{"formula": "Mn2VF8", "sg": "I-42m", "xc": "r²SCAN+U shifted to the HSE06 gap", "calculated onset above band gap [eV]": 0.26, "onset of direct absorption at 10 per μm [eV]": 2.05, "direct absorption at 589 nm [per μm]": 35, "efficiency of an ideal solar cell 0.5 μm thick by direct absorption [%]": 18.4}
{"formula": "Li₂AgGeF₈", "sg": "Cmmm, No. 65", "xc": "r²SCAN shifted to the HSE06 gap", "calculated onset above band gap [eV]": 0.02, "onset of direct absorption at 10 per μm [eV]": 3.08, "direct absorption at 589 nm [per μm]": 0.00, "efficiency of an ideal solar cell 0.5 μm thick by direct absorption [%]": 1.7}
{"formula": "CdBeTe₂", "sg": "Pna2₁, No. 33", "xc": "r²SCAN shifted to the HSE06 gap + SOC", "calculated onset above band gap [eV]": 0.23, "onset of direct absorption at 10 per μm [eV]": 3.39, "direct absorption at 589 nm [per μm]": 0.00, "efficiency of an ideal solar cell 0.5 μm thick by direct absorption [%]": 9.5}
{"formula": "defect chalcopyrite CdIn₂Te₄", "sg": "I4̄, No. 82", "xc": "r²SCAN shifted to the HSE06 gap + SOC", "calculated onset above band gap [eV]": 0.13, "onset of direct absorption at 10 per μm [eV]": 2.35, "direct absorption at 589 nm [per μm]": 5.7, "efficiency of an ideal solar cell 0.5 μm thick by direct absorption [%]": 28.9}